Task: estimate the HSE result for HfSSe in P3m1 ([1-100], [0001] shear strain component = +2.25%).
Answer: computed bandgap 1.3 eV